First-principles data

At the transition-state theory on rev-vdW-DF2//r²SCAN+rVV10 level, the reaction O-H* + Mo(NMe2)4 → O-Mo(NMe2)3* + HNMe2 (Mo(NMe2)4 = tetrakis(dimethylamido)molybdenum) on amorphous HfO2 with 6.7 OH per nm² (1.19 nm² cell, gas at 10 Pa) (remark: this method missed its lab check on sticking probabilities; a spin crossing wasn't calculated; its electronic state is in doubt; one patch of a glass that a learned potential made; the path was followed in a higher electronic state) shows a log10 of the reverse rate constant in s⁻¹ at 250 °C of 6.2 and a log10 of the reaction probability at 250 °C of -2.8.
At the transition-state theory on rev-vdW-DF2//r²SCAN+rVV10 level, Mo(CO)6 adsorbed on a full inhibitor layer of methanethiol (bound by MeSH → CH3S* + ½ H2; 6.2 per nm²) on clean TiN (100) facet (surface cell area 1.78 nm², p = 10 Pa) (remark: not checked against measurements; with estimated vibrations) shows a log10 of the fractional coverage of physisorbed or chemisorbed intact molecules in equilibrium with the gas at 250 °C, not counting reactions of -10.2.
At the r²SCAN+rVV10 level, the reaction O-[C3H9Si]* + GaCl3 → O-GaCl2* + [C3H9Si]Cl at a full inhibitor layer of (dimethylamino)trimethylsilane (bound by SiMe3(NMe2) + H* → SiC3H9* + C2H7N; 2.8 per nm²) on amorphous SiO₂ film surface with an areal OH density of 4.1/nm² (slab cell with a surface area of 1.45 nm²) (remark: one patch of a glass that a learned potential made; the slab has a lower form) shows an interatomic distance between the reacting silicon and chlorine atoms at the transition state of 2.61 Å, an interatomic distance between the reacting gallium and oxygen atoms at the transition state of 1.89 Å, an interatomic distance between the reacting silicon and oxygen atoms at the transition state of 2.37 Å and an interatomic distance between the reacting gallium and chlorine atoms at the transition state of 2.21 Å.
At the transition-state theory on optB88-vdW//r²SCAN+rVV10 level, MoO2Cl2 adsorbed on a full inhibitor layer of ethanol (bound by EtOH → C2H5O* + ½ H2; 6.7 per nm²), less one molecule per cell, on clean W(110) (slab cell with a surface area of 1.48 nm²) (remark: not checked against measurements; it binds more strongly between the inhibitors; the adsorbed precursor is ionized, so this holds only at about one per cell; the reference layer relaxed to a lower form; with estimated vibrations) shows an Ea(molecular desorption, 400 °C) in the Arrhenius rate law of 0.71 eV, a log10 k_des (k_des in s⁻¹) for desorption of the intact molecule at 250 °C of 9.5, a log10 k_des (k_des in s⁻¹) for desorption of the intact molecule at 400 °C of 11.1 and a log10 k_des (k_des in s⁻¹) for desorption of the intact molecule at 550 °C of 12.0.
According to transition-state theory on HSE06-D3(BJ)//r²SCAN+rVV10, the reaction Ru(chd)(CO)2* + H2 → Ru(chd)(CO)2(H2) (which leaves the surface) on amorphous Al₂O₃ surface with 7.2 OH per nm², after dissociative adsorption Ru(chd)(CO)₃ → Ru(chd)(CO)₂* + CO (surface cell area 1.11 nm², p = 10 Pa) (remark: not checked against measurements; one patch of a glass that a learned potential made; the saddle may be that of another motion; the slab has a lower form) has an Arrhenius activation energy of the surface reaction starting from the adsorbed state at 250 °C of 0.71 eV, a decadic logarithm of the rate coefficient in s⁻¹ for reaction out of the adsorbed state at 250 °C of 5.6, a log10 of the reverse rate constant in s⁻¹ at 250 °C of 7.2 and a log10 of the reaction probability at 250 °C of -7.3.
According to optB88-vdW//r²SCAN+rVV10, the reaction Co(CO)3(NO) → Co(CO)3* + NO* at a full inhibitor layer of aniline (bound by aniline → C6H6N* + ½ H2; 5.4 per nm²) on clean Cu(111) (slab cell with a surface area of 1.48 nm²) (remark: not checked against measurements; a structure isn't fully relaxed; a surface atom is drawn up, over an unknown barrier; from a constrained structure, not a true saddle) has a ΔETS (vs. separated reactants) of 5.07 eV, an activation barrier from the adsorbed state of 5.45 eV and an inhibitor-induced shift in transition-state energy (inhibited minus uninhibited surface, each at its best site) of 5.30 eV.
According to rev-vdW-DF2//r²SCAN+rVV10, bis(ethylcyclopentadienyl)ruthenium adsorbed on a full inhibitor layer of butylphosphonic acid (bound by BuPO3H2 + OH* → PC4H10O3* + H2O; 3.4 per nm²) on native oxide of molybdenum, modeled as amorphous MoO₃ with 4.1 OH per nm² (slab cell with a surface area of 1.46 nm²) (remark: not checked against measurements; one patch of a glass that a learned potential made) has a molecular adsorption energy (negative if bound) of -0.72 eV.
According to r²SCAN+rVV10, the reaction RuO4 → RuO3* + O* at a full inhibitor layer of (dimethylamino)dimethyl(octyl)silane (bound by SiMe2(nOct)(NMe2) → SiC12H28N* + ½ H2; 1.9 per nm²), less one molecule per cell, on clean Ru(0001) (slab cell with a surface area of 1.57 nm²) (remark: the reference layer relaxed to a lower form) has a shorter forming-or-breaking Ru-O distance at the TS of 2.32 Å and a longer of the two reacting Ru-O distances at the TS of 3.02 Å.
At the transition-state theory on r²SCAN+rVV10 level, MoF6 adsorbed on clean NiAl (110) facet (surface cell area 0.92 nm², p = 10 Pa) (remark: not checked against measurements; the adsorbed molecule has a nearly broken bond) shows a log10 of the fractional coverage of physisorbed or chemisorbed intact molecules in equilibrium with the gas at 250 °C, not counting reactions of 0.0.
According to transition-state theory on HSE06-D3(BJ)//r²SCAN+rVV10, tricarbonyl(trimethylenemethane)ruthenium adsorbed on a full inhibitor layer of pinacolborane (bound by HBpin + H* → BC6H12O2* + H2; 1.7 per nm²), less one molecule per cell, on amorphous Si₃N₄ with surface densities of 4.3 NH₂ and 4.3 NH per nm² (surface cell area 1.16 nm², p = 10 Pa) (remark: not checked against measurements; one patch of a glass that a learned potential made; the slab has a lower form; with estimated vibrations) has a log10 of the fractional coverage of physisorbed or chemisorbed intact molecules in equilibrium with the gas at 250 °C, not counting reactions of -6.0.
According to ωB97M-V//r²SCAN+rVV10, the reaction Si-H* + Ru(tmm)(CO)3 → Si-Ru(CO)3(tmm·H)* (Ru(tmm)(CO)3 = tricarbonyl(trimethylenemethane)ruthenium) on Si(110), with one H on each top Si atom (1.25 nm² cell) (remark: not checked against measurements) has a reaction energy to the adsorbed products, relative to the separated reactants of 0.18 eV.
According to transition-state theory on r²SCAN+rVV10, the reaction MoO2Cl2 → MoO2Cl* + Cl* at a full inhibitor layer of iodoethane (bound by EtI → C2H5* + I*; 2.6 per nm²) on clean Mo(110) (surface cell area 1.54 nm², p = 10 Pa) (remark: not checked against measurements; a higher saddle may lie on the way; from a constrained structure, not a true saddle; the inhibitors move aside, over an unknown barrier; with estimated vibrations) has a lg(r_net / s⁻¹) per site, competing pathways excluded, T = 250 °C of 4.2, a lg(r_net / s⁻¹) per site, competing pathways excluded, T = 400 °C of 4.1 and a lg(r_net / s⁻¹) per site, competing pathways excluded, T = 550 °C of 3.7.